Relaxed structures from a DFT study of gaseous Mn(SiH3)(CO)4; name: tetracarbonyl(silyl)manganese

They can include metastable forms and fragments. An ion may have rearranged or come apart. Learned potentials proposed many of the starting structures.

The neutral form of Mn(SiH3)(CO)4 (4 C, 3 H, 1 Mn, 4 O and 1 Si atoms, singlet), relaxed in ωB97X-D3(BJ):
13
pbc="F F F"
Mn 0.612 -0.252 -0.142
Si -1.612 0.305 -0.736
H -1.956 1.754 -0.678
H -2.683 -0.408 0.017
H -1.754 -0.109 -2.171
C 0.341 0.378 1.522
O 0.132 0.789 2.569
C 2.368 -0.738 0.186
O 3.443 -1.015 0.446
C -0.189 -1.862 0.304
O -0.722 -2.828 0.593
C 0.932 1.46 -0.771
O 1.087 2.528 -1.14

The cation of Mn(SiH3)(CO)4 (4 C, 3 H, 1 Mn, 4 O and 1 Si atoms, charge +1, doublet), relaxed in ωB97X-D3(BJ):
13
pbc="F F F"
Mn 0.388 -0.169 -0.102
Si -1.716 0.443 -0.474
H -2.116 1.786 -0.939
H -2.885 -0.422 -0.218
H -0.682 -0.254 -1.506
C 0.176 0.476 1.643
O 0.053 0.865 2.698
C 2.258 -0.863 -0.232
O 3.313 -1.246 -0.281
C -0.267 -1.879 0.422
O -0.68 -2.88 0.739
C 0.931 1.555 -0.701
O 1.227 2.587 -1.05

The anion of Mn(SiH3)(CO)4 (4 C, 3 H, 1 Mn, 4 O and 1 Si atoms, charge -1, doublet), relaxed in ωB97X-D3(BJ):
13
pbc="F F F"
Mn 0.195 -0.562 -0.268
Si -0.808 1.534 0.026
H -1.561 2.067 -1.168
H 0.123 2.671 0.354
H -1.835 1.625 1.123
C 1.455 0.449 -1.094
O 2.253 1.124 -1.596
C -1.499 -1.123 0.057
O -2.585 -1.453 0.289
C 0.813 -0.5 1.402
O 1.211 -0.451 2.492
C 0.887 -2.172 -0.693
O 1.35 -3.21 -0.923

The neutral form of Mn(SiH3)(CO)3 (3 C, 3 H, 1 Mn, 3 O and 1 Si atoms, triplet), relaxed in ωB97X-D3(BJ):
11
pbc="F F F"
Mn 0.077 -0.238 -0.663
Si -0.341 0.58 1.578
H 1.005 0.603 2.228
H -0.88 1.965 1.685
H -1.208 -0.269 2.443
C 0.281 1.567 -1.011
O 0.398 2.688 -1.185
C -0.251 -1.869 0.145
O -0.459 -2.854 0.681
C 0.55 -0.897 -2.436
O 0.829 -1.275 -3.464

The cation of Mn(SiH3)(CO)3 (3 C, 3 H, 1 Mn, 3 O and 1 Si atoms, charge +1, sextet), relaxed in ωB97X-D3(BJ):
11
pbc="F F F"
Mn 0.333 -0.122 0.109
Si -1.885 0.734 -0.612
H -2.154 2.057 0.012
H -1.924 0.891 -2.09
H -2.96 -0.209 -0.206
C 1.575 1.27 1.529
O 2.05 2.027 2.196
C 0.347 -2.149 1.291
O 0.211 -3.114 1.834
C 1.886 -0.598 -1.583
O 2.521 -0.788 -2.48

The anion of Mn(SiH3)(CO)3 (3 C, 3 H, 1 Mn, 3 O and 1 Si atoms, charge -1, doublet), relaxed in ωB97X-D3(BJ):
11
pbc="F F F"
Mn 0.053 -0.195 -0.579
Si -0.328 0.593 1.68
H 0.974 0.641 2.446
H -0.865 1.985 1.906
H -1.2 -0.213 2.612
C 0.268 1.518 -1.167
O 0.41 2.588 -1.58
C -0.172 -1.923 -0.034
O -0.307 -3.029 0.271
C 0.454 -0.791 -2.241
O 0.714 -1.175 -3.315
